{"compound": "tetragonal AgGaTe2 (silver gallium telluride)", "space_group": "I-42d, no. 122", "method": "DFT (LDA)", "shear modulus (Hill average) [GPa]": 18.86, "Young's modulus (Hill average) [GPa]": 51.03, "elastic constant C11 [GPa]": 75.42, "elastic constant C12 [GPa]": 51.13, "elastic constant C13 [GPa]": 49.73, "elastic constant C33 [GPa]": 69.64}
{"compound": "Au3PS3", "space_group": "R3c", "method": "PET-MAD-S 1.6 (machine-learned potential)", "shear modulus (Hill average) [GPa]": 7.40, "Young's modulus (Hill average) [GPa]": 20.57, "elastic constant C11 [GPa]": 41.93, "elastic constant C12 [GPa]": 26.00, "elastic constant C13 [GPa]": 27.83, "elastic constant C33 [GPa]": 35.18}